DFT results

We ran SevenNet-0 (machine-learned potential) on BaMgPtGe2 [I-4m2] and found that its lowest Γ-point phonon frequency excluding acoustic modes (imaginary reported as negative) is 16.29 1/cm.

When a (110)-cut slab of RhCu4Al5 (slab thickness ca. 9 Å, Miller indices {310} in the underlying cubic lattice, Co substitution at the outermost Cu positions) is calculated with MGGAC (remark: doubtful), the largest local magnetic moment (spin contribution) is 1.545 μ_B.

We ran SevenNet-0 (machine-learned potential) on Ta at the W position in WCrCo2 [P4/mmm] (on 1 of 8 sublattice sites) and found that its substitution energy E_sub is -0.1 eV.

When a (110)-oriented surface of ordered Zr0.75Ti0.25Rh [P4/mmm] (11.0 Å thick film) is calculated with r²SCAN, the surface formation energy is 1.6 J m⁻².